Computed values

crystal, case, functional, remark, result
otherwise adsorbate-free Ge(001)-(2×1), "reaction SiHCl2* → SiCl2* + H* (decomposition of an adsorbed fragment; the group's H moves to a surface Ge atom that is bonded to its site, and its Si atom bonds to a surface Ge atom that is bonded to its site) at neighbouring atoms of two dimers in one row (Ge-SiHCl2 and Ge-H), lateral cell area of 2.56 nm²", rev-vdW-DF2//r2SCAN+rVV10, r2SCAN+rVV10 missed its lab check on barriers; the reference surface relaxed to a lower form, activation energy 0.82 eV; backward reaction barrier 0.63 eV
amorphous phase of WO3, "reaction W-O + H2S → W-SH + H-O of one molecule with one W-O bond, breaking one 1.94 Å bond, chosen for its low saddle-point energy, between an attacked W with 5 O ligands and a leaving O linking 2 W at an angle of 105°", r2SCAN+rVV10, "barely checked against measurements; a learned potential made the glass; other bonds change too; its cells are open ones, with large voids; probably about 0.2 eV too low, to judge by coupled cluster on molecules; the search is unsure in glasses with a metal; the attacked bond doesn't fully break", E_act with respect to the molecule's most favorable state next to the bond 0.71 eV
amorphous phase of GeSe2, "reaction Ge-Se + HF → Ge-F + H-Se of one molecule with one Ge-Se bond, 3-bond average, typical sites", r2SCAN+rVV10, "barely checked against measurements; a learned potential made the glass; probably about 0.2 eV too low, to judge by coupled cluster on molecules; a higher saddle may lie on the way", E_act with respect to the molecule's most favorable state next to the bond 1.32 eV
otherwise H-covered diamond(111), "reaction H(g) + NH2* → NH* + H2(g) (abstraction by a radical) at a surface C atom, a neighbouring C bears H, 0.88 nm² cell", HSE06-D3(BJ)//r2SCAN+rVV10 with a ωB97M-V cluster correction, r2SCAN+rVV10 missed its lab check on barriers, "activation energy from the adsorbed state 0.51 eV; saddle-point energy relative to the separated reactants 0.56 eV; reverse activation energy from the adsorbed products 0.75 eV; energetic span of the reaction path, desorption included (largest rise from any state to a later one) 0.56 eV"
α-cristobalite SiO2(101) with a single-silanol density of 4.9 nm⁻², "reaction O-B(OMe)2* + H2O → O-B(OH)(OMe)* + MeOH (co-reactant's ligand exchange; following O-H* + B(OMe)3 → O-B(OMe)2* + MeOH; the grafted B is bonded to one O of the surface), lateral cell size 1.63 nm²", RPBE//r2SCAN+rVV10, r2SCAN+rVV10 missed its lab check on barriers; a higher saddle may lie on the way, "activation energy from the adsorbed state 0.97 eV; relative energy of the TS (separated reactants = 0) 0.60 eV; reverse activation energy relative to the adsorbed products 0.77 eV; overall barrier for reaction and desorption, taken as the largest uphill energy difference from any earlier to any later state 0.97 eV"
otherwise H-covered Si(110), "reaction SiH4(g) → SiH3* + H* (dissociative adsorption) at two top atoms that face each other across a trough (bare Si and bare Si), 1.25 nm² cell", r2SCAN+rVV10, this method missed its lab check on barriers; a barrierless path may exist, activation energy from the adsorbed state 0.15 eV; saddle-point energy relative to the separated reactants -0.02 eV; backward reaction barrier 2.33 eV; effective energy barrier (largest climb from any state to any later state on the path) 0.15 eV
Si(110) (rest of the surface covered with H), "reaction GeCl3* + H* → GeCl2* + HCl(g) (elimination from an adsorbed fragment; the group's Cl leaves with the other site's H, and its Ge atom bonds to that site) at two bonded surface atoms (Ge-GeCl3 and Ge-H), lateral cell size 1.25 nm²", HSE06-D3(BJ)//r2SCAN+rVV10, not checked against measurements; the saddle may be that of another motion, "activation energy 1.98 eV; reverse activation energy relative to the adsorbed products 0.17 eV; overall barrier for reaction and desorption, taken as the largest uphill energy difference from any earlier to any later state 2.08 eV"
"OH-covered bixbyite In2O3(111), bridging OH site density 3.4 per nm²", "reaction O-H* + GaMe3 → O-GaMe2* + CH4 (first ligand exchange), lateral cell area of 1.78 nm²", ωB97M-V//r2SCAN+rVV10, r2SCAN+rVV10 missed its lab check on barriers; a higher saddle may lie on the way, "activation energy from the adsorbed state 1.18 eV; saddle-point energy relative to the separated reactants -0.35 eV; Ea,rev (from an intermediate) 1.64 eV; energetic span of the reaction path, desorption included (largest rise from any state to a later one) 1.18 eV"
"surface-fluorinated α-Al2O3(0001), 10.2 F nm⁻²", "ligand transfer F* + AlCl(CH3)2 → CH3* + AlFCl(CH3), which hands CH3 to a top Al atom (originally bonded to 2 O and 2 F; already with 1 CH3 in place of as many F), A = 1.37 nm² per surface cell", r2SCAN+rVV10, this method missed its lab check on barriers; a higher saddle may lie on the way; a lower path may exist; the saddle may be that of another motion; the starting surface has a lower form, activation energy from the adsorbed state 2.09 eV; transition-state energy vs. reactants at infinite separation 0.40 eV; reverse activation energy from the adsorbed products 0.85 eV
"hydroxylated monoclinic HfO2(-111), with 2.3 terminal OH and 2.3 bridging OH per nm²", "reaction O-SiH(NMe2)2* + H2O → O-SiH(NMe2)(OH)* + HNMe2 (co-reactant's ligand exchange; following O-H* + SiH(NMe2)3 → O-SiH(NMe2)2* + HNMe2; the grafted Si is bonded to one O of the surface), 1.31 nm² cell", RPBE//r2SCAN+rVV10, r2SCAN+rVV10 missed its lab check on barriers; a higher saddle may lie on the way; the barrier may be largely the molecule's release from another site, activation energy from the adsorbed state 1.40 eV; relative energy of the TS (separated reactants = 0) 0.72 eV
"Si3N4 (amorphous, surface F: 4.3 nm⁻², surface NH: 4.3 nm⁻²)", "etch step (*N)2(*NH)SiF + HF(g) + H2O(g) → (*N)(*NH)SiF2 + *NH + H2O(g) (HF breaking the Si-N back bond (to *N), with H2O as the proton's relay), Si center, neighbors before reaction F (1.59 Å), N (1.69 Å), N (1.80 Å) and N (1.84 Å), scission of the 1.80 Å bond, 1.16 nm² cell", RPBE//r2SCAN+rVV10, "r2SCAN+rVV10 missed its lab check on barriers; a lower path may exist; its edge-sharing tetrahedra may be unusually reactive; one patch of a glass that a learned potential made; one site of one small amorphous model; the surface is metastable, as it has a lower form", activation energy from the adsorbed state 1.54 eV; relative TS energy (separated reactants = 0) 0.93 eV; reverse activation energy relative to the adsorbed products 0.82 eV
clean (110)-oriented GaAs surface, "reaction Mg(C5H5)2(g) → MgC5H5* + C5H5* (dissociative adsorption; MgC5H5 goes to the Ga atom and C5H5 to the As atom) at two top atoms that face each other across a trough (bare Ga and bare As), lateral cell area of 1.35 nm²", rev-vdW-DF2//r2SCAN+rVV10, r2SCAN+rVV10 missed its lab check on barriers; a lower path may exist, activation energy from an intermediate 2.04 eV; saddle-point energy relative to the separated reactants 1.25 eV; backward reaction barrier 0.44 eV; effective energy barrier (largest climb from any state to any later state on the path) 2.04 eV
clean (10-10)-oriented AlN surface, "reaction Al(CH3)3(g) → Al(CH3)2* + CH3* (dissociative adsorption; Al(CH3)2 goes to the N atom and CH3 to the Al atom) at two top atoms that face each other across a trough (bare Al and bare N), lateral cell area of 1.23 nm²", RPBE//r2SCAN+rVV10, r2SCAN+rVV10 missed its lab check on barriers; the saddle may be that of another motion, activation energy from the adsorbed state 0.46 eV; saddle-point energy relative to the separated reactants -1.23 eV; backward reaction barrier 0.78 eV
clean β2(2×4)-reconstructed InAs(001), "reaction Ga(CH3)3(g) → Ga(CH3)2* + CH3* (dissociative adsorption; Ga(CH3)2 goes to the As atom and CH3 to the In atom) at a threefold atom at the trench's edge and the dimer atom that it bears (bare In and bare As), lateral cell area of 2.96 nm²", RPBE//r2SCAN+rVV10, r2SCAN+rVV10 missed its lab check on barriers, activation energy from the adsorbed state 0.03 eV; saddle-point energy relative to the separated reactants 0.28 eV; backward reaction barrier 0.43 eV; effective energy barrier (largest climb from any state to any later state on the path) 0.28 eV
clean (110)-oriented GaSb surface, "reaction SbH3(g) → SbH2* + H* (dissociative adsorption; SbH2 goes to the Ga atom and H to the Sb atom) at two bonded surface atoms (bare Ga and bare Sb), lateral cell area of 1.58 nm²", ωB97M-V//r2SCAN+rVV10, r2SCAN+rVV10 missed its lab check on barriers, activation energy from the adsorbed state 1.13 eV; saddle-point energy relative to the separated reactants 0.45 eV; backward reaction barrier 0.89 eV
(0001) facet of LaF3, "ligand transfer F* + SiFCl3 → Cl* + SiF2Cl2, which hands Cl to a top La atom (originally bonded to 9 F), A = 1.33 nm² per surface cell", RPBE//r2SCAN+rVV10, r2SCAN+rVV10 missed its lab check on barriers; a lower path may exist; other bonds change too, Ea from the initial state of the path 0.48 eV; transition-state energy vs. reactants at infinite separation 0.73 eV; reverse activation energy from the adsorbed products 0.78 eV
bare hexagonal La2O3(0001), "etch step CH2F2(g) → CH2F (on 1 La and 1 O) + F (on 3 La), with the surface's La-O formed (CH2F2 breaking its C-F bond), 1.20 nm² cell", r2SCAN+rVV10, not checked against measurements; a lower path may exist, "activation energy from the adsorbed state 2.07 eV; relative TS energy (separated reactants = 0) 1.63 eV; ΔE‡_rev 3.59 eV; overall reaction barrier, taken as the greatest climb from any state to one after it 2.07 eV"
(2×1) phase of Cl-covered Ge(001), "reaction BH3(g) + Cl* → BH2* + HCl(g) (exchange with a surface group; the two bonds swap partners) at a surface Sn atom next to Ge, lateral cell area of 2.56 nm²", rev-vdW-DF2//r2SCAN+rVV10, not checked against measurements; the saddle covers only part of the step, "activation energy from the adsorbed state 0.69 eV; saddle-point energy relative to the separated reactants 0.24 eV; energetic span of the reaction path, desorption included (largest rise from any state to a later one) 0.69 eV"
bare Pt(111) surface, "reaction OMe* → H2C=O* + H* (ligand's decomposition on a metal; following MeOH → OMe* + H), lateral cell area of 1.07 nm²", rev-vdW-DF2//r2SCAN+rVV10, its electronic state is in doubt, activation energy 0.15 eV; backward reaction barrier 0.34 eV
clean RuO2(110), "etch step *OH + *OH → *O + H2O(g) (H2O forming from OH and a neighbouring OH; once the site has reacted with 2 HCl), A = 1.18 nm² per surface cell", rev-vdW-DF2//r2SCAN+rVV10, not checked against measurements; its electronic state is in doubt; r2SCAN+rVV10's magnetism here may be an artefact; the initial surface may have a lower form, activation energy 2.05 eV; reverse activation energy from the adsorbed products 1.15 eV
fluorinated anatase TiO2(101) with 5.2 terminal and 5.2 bridging F per nm², "etch step *TiF + *O + HF(g) + H2O(g) → *TiF-F + *O-H + H2O(g), where F is shared with Ti (HF splitting its H-F bond over TiF and O, with H2O as the proton's relay), at a site with one Ti that starts bonded to O at 1.86, O at 1.93, O at 1.93, O at 1.96, O at 2.00 and F at 1.98 Å, 1.16 nm² cell", r2SCAN+rVV10, not checked against measurements; a barrierless path may exist; a higher saddle may lie on the way; the saddle covers only a later part of the step, "Ea from the start of the path 0.67 eV; relative TS energy (separated reactants = 0) -0.40 eV; overall reaction barrier, taken as the greatest climb from any state to a later one on the energy profile including desorption 1.47 eV"
β-ZrF4(100) with one ZrF4 adunit, "ligand transfer F* + AlCl(CH3)2 → Cl* + AlF(CH3)2, which hands Cl to the added Zr atom (originally bonded to 6 F; already with 1 Cl in place of as many F), A = 1.54 nm² per surface cell", HSE06-D3(BJ)//r2SCAN+rVV10, r2SCAN+rVV10 missed its lab check on barriers; a lower path may exist, activation energy from the adsorbed state 0.91 eV; transition-state energy vs. reactants at infinite separation -0.66 eV; reverse activation energy from the adsorbed products 0.76 eV
(100) facet of LiF, "ligand transfer F* + BFCl2 → Cl* + BF2Cl, which hands Cl to a top Li atom (originally bonded to 5 F), A = 1.18 nm² per surface cell", ωB97M-V//r2SCAN+rVV10, r2SCAN+rVV10 missed its lab check on barriers; a higher saddle may lie on the way; a lower path may exist; the saddle covers only a later part of the step, activation energy from the adsorbed state 0.59 eV; transition-state energy vs. reactants at infinite separation -0.34 eV
amorphous InGaZnO4 surface with 6.9 OH groups per square nanometer, "reaction O-ZnCl* + H2O → O-Zn(OH)* + HCl (co-reactant's ligand exchange; following O-H* + ZnCl2 → O-ZnCl* + HCl; the grafted Zn is bonded to one O and one OH of the surface), lateral cell size 1.16 nm²", rev-vdW-DF2//r2SCAN+rVV10, r2SCAN+rVV10 missed its lab check on barriers; a lower path may exist; no saddle was found; one patch of a glass that a learned potential made, activation energy from the adsorbed state 2.36 eV